Simulation summary

crystal & symmetry & method & remark & formation energy [eV per atom] \\
\hline
Cu$_2$CdSiS$_2$Te$_2$ & Fmm2 & PET-OMAD-S (machine-learned potential) & - & -0.29 \\
GaAlNSb & P3m1 & r2SCAN+rVV10 & doubtful: it includes the strain energy of another functional's geometry & -0.42 \\
Hf$_2$ZnGa & P4/mmm & SCAN & doubtful: it includes the strain energy of another functional's geometry & -0.36 \\
HfOHI & R-3m & r2SCAN+D3(BJ) & - & -1.85 \\
BaGa$_2$Se$_4$ & I4/m & MACE-MPA-0 (machine-learned potential) & - & -1.05 \\
Ca$_3$Zn$_3$S$_4$Te$_2$ & P3m1 & DFT (r2SCAN) & - & -1.19 \\
Ta$_3$Ga$_2$ & P4/mbm & DFT (LDA) & - & -0.31 \\
Pb2HgSnS4 & Pmm2 & SCAN & doubtful: it includes the strain energy of another functional's geometry & -0.37 \\
BaLa2Se3 & P-3m1 & r2SCAN+SOC & - & -2.28 \\
Mg$_4$HgSSe$_4$ & R3m & DFT-PBEsol & - & -1.04 \\
Ga$_7$NAs$_6$ & R3 & PET-OMat-S (machine-learned potential) & - & -0.29 \\
Zr3Ta6B2C & C2/m & DFT-PBEsol & - & -0.26 \\
In$_3$AlP$_2$As$_2$ & R3m & PET-OMat-S (machine-learned potential) & - & -0.28 \\
Ba$_2$CrSbSO$_5$ & I4mm & LAK & doubtful: it includes the strain energy of another functional's geometry & -2.19 \\
TiW$_2$Pt$_2$Al$_3$ & P4mm & WC & doubtful: it includes the strain energy of another functional's geometry & -0.41 \\
ZrTaNb2N4 & P4mm & rVV10 & doubtful: it includes the strain energy of another functional's geometry & -1.17 \\